r²SCAN with semicore states gives an O atom (bonded to 3 In and 1 Zn at 2.02 to 2.19 Å) in amorphous In-Ga-Zn oxide (In:Ga:Zn = 1:2:1) (defect-free, quenched sample 4) (remark: such values missed their lab check; a learned potential made the glass) a ¹⁷O quadrupole coupling C_Q (eQV_zz/h) of -2.11 MHz.
PBEsol gives randomly placed Ti atoms on Al sites in Al3Ti (I4/mmm) (D022 structure, 6.2 per 100 lattice sites, or 8% of the Al sites) a root mean square deviation (RMSD) of atomic positions from the lattice sites of 0.04 angstrom and a largest principal strain against the perfect crystal at equal volume (in any cell, uncertain by up to 2 points) of 1.1 %.
r2SCAN predicts that Ru (P6₃/mmc) (under a constant hydrostatic pressure of 8 GPa, in tension along [0001], other stresses relaxed, stress and strain counted from the hydrostatic state) has a transverse strain perpendicular to the loading direction and to [2-1-10] at 1% tensile strain of -0.2 %, a transverse strain perpendicular to the loading direction and to [2-1-10] at 2.5% tensile strain of -0.6 %, a transverse strain perpendicular to the loading direction and to [2-1-10] at 5% tensile strain of -1.0 % and a transverse strain perpendicular to the loading direction and to [2-1-10] at 7.5% tensile strain of -1.4 %.
ωB97M-V//ωB97X-D3(BJ) gives the gas-phase dissociation GeCl3(OCH2CF3)⁺ → GeCl2(OCH2CF3)⁺ (rearranged) + Cl (remark: not checked against measurements) a D(0 K) of 1.06 eV.
r2SCAN predicts that an In dopant on a W site in WSi₂ (I4/mmm) (remark: not checked against measurements; may not be converged with the cell's size) has an E_sol(In), μ_In = E_bulk(In), μ_W = E_bulk(W) of 5.53 eV.
ωB97X-D3(BJ) predicts that gaseous BrF2⁺ (singlet, cation of: bromine difluoride) has a center-to-ligand Br-F separation of 1.676 angstrom and a θ_F-Br-F of 99 °.
PBEsol (partly with r²SCAN force constants) + T-matrix and Boltzmann transport predicts that a P dopant on a N site in InN (neutral, 1e20 defects/cm³) (remark: the same calculation in r2SCAN missed its lab check; the host's gap nearly or wholly closes in this functional) has a mode-averaged phonon-defect scattering rate at ν = 0.5 THz of 0.013 ns⁻¹, a mode-averaged phonon-defect scattering rate at ν = 1 THz of 0.33 ns⁻¹, a mode-averaged phonon-defect scattering rate at ν = 1.5 THz of 4.0 ns⁻¹, a mode-averaged phonon-defect scattering rate at ν = 2 THz of 56 ns⁻¹, a mode-averaged phonon-defect scattering rate at ν = 3 THz of 45 ns⁻¹ and a mode-averaged phonon-defect scattering rate at ν = 4 THz of 33 ns⁻¹.
HSE06 gives regular O atom near the a-HfO₂/a-In₃GaZn₂O₈ interface (0.4 Å into the amorphous HfO2 from interface 1, total charge +1, reaction: O-H → H on another O, sought towards the channel's middle) (remark: one path at one site in one model; not checked against measurements) a barrier height for the reverse reaction of 0.37 eV.
r²SCAN+rVV10 gives 1H-MoTe₂ monolayer, free-standing, with one top-side Te point vacancy and one Pd atom (where it lands from below) a QTAIM charge of Pd of -0.17 e, a Pd magnetic moment (Hirshfeld) of 0.00 Bohr magnetons, a spin moment of the whole cell (N↑ − N↓) of 0 Bohr magnetons, a nearest-neighbour Pd–Te distance of 2.54 angstrom and a nearest-neighbour Pd–Mo distance of 2.98 angstrom.
ωB97M-V//ωB97X-D3(BJ) gives the gas-phase dissociation GaF3(thf)⁺ (in loosely held pieces) → GaF2(thf) + F⁺ (thf: tetrahydrofuran) (remark: not checked against measurements) a D(0 K) of 12.66 eV.
DLPNO-CCSD(T)/CBS//B3LYP-D4 plus ωB97M-V/SMD solvation with no outer waters and a literature proton hydration energy gives the aqueous acid–base equilibrium [SnCl₂(H₂O)₂] ⇌ [SnCl₂(OH)]⁻ + H⁺ + H₂O (remark: the same calculation in ωB97M-V/SMD missed its lab check; the method's mean absolute error on like measurements is 4.4 log units) a pKa value at 25 °C of 3.4.
RPBE//r²SCAN+rVV10 predicts that the reaction Hf* + 4 F* + 4 Sn(acac)2(g) → Hf vacancy + Hf(acac)4(g) + 4 SnF(acac)(g) at a top Hf atom (originally bonded to 6 F) on a-HfF₄ (1.39 nm² cell) (remark: r2SCAN+rVV10 missed its lab check on which materials etch; one site of one small amorphous model) has an overall reaction energy per atom removed of 0.33 eV.
B3LYP-D4/C-PCM predicts that the oxidative attack of HO₂⁻ on the Si–Si bond of the SiH₂(OH)–Si(SiH₃)₃ cluster model of Si in water (3 further explicit waters, etchant at 1 mol/L, multistep oxidation) (remark: this method missed its lab check) has a Gibbs free energy rise ΔG (25 °C, between the two barrier-defining points of ωB97M-V) of 45.4 kJ/mol.
r²SCAN + spin-orbit coupling + Boltzmann transport with a constant mean free path predicts that BiPtSe (P213) (r2SCAN structure) (remark: the same calculation in r2SCAN missed its lab check; the mean Hall coefficient's sign depends on the scattering that is assumed) has an ordinary low-field Hall coefficient R_H at 295 K (negative for electrons) of 2.06 ×10⁻¹⁰ m³/C.
LAK ΔSCF on r²SCAN geometries predicts that an O atom (neighbours In at 2.07 Å (which has 5 O), In at 2.10 Å (5 O), In at 2.12 Å (4 O), In at 2.53 Å (6 O); 2.79 Å from the defect) at an O vacancy holding two H (charge 0; as two H on metals; the missing O was bonded to 4 In; nearest metals In at 2.2 Å, In at 2.2 Å, In at 2.2 Å, In at 2.3 Å and In at 3.7 Å) in amorphous In-Ga-Zn oxide (In:Ga:Zn = 4:1:1) (remark: not checked against measurements; a learned potential made the glass; includes a lasting rearrangement of the glass) has an O 1s chemical shift in binding energy, referenced to the average of all O sites in the defect-free film of -0.03 eV.
ωB97M-V//PBE0-D3(BJ) predicts that the gas-phase reaction Ti(NEtMe)4 + H2O → Ti(NEtMe)3(OH) + HNEtMe (remark: not checked against measurements) has a heat of reaction at 298 K (ΔH, negative if exothermic) of -53.7 kJ/mol, a G(products) − G(reactants) at 298 K and 1 bar of -66 kJ/mol, a G(products) − G(reactants) at 500 K and 1 bar of -75 kJ/mol and a G(products) − G(reactants) at 700 K and 1 bar of -85 kJ/mol.